With RPBE//r2SCAN+rVV10, we obtain for the etch step *ReO3 + *F → ReO3F(g) (the Re is an adatom, and takes F from the terrace) on Re(0001) with 3.8 F/nm² on the terrace (surface unit cell of 1.05 nm²) (remark: not checked against measurements) a net reaction energy after product desorption of 1.55 eV, a ΔE_reaction (product adsorbed, most stable form found) of 0.20 eV and a desorption energy of the gaseous product from its lowest adsorbed form found of 1.36 eV.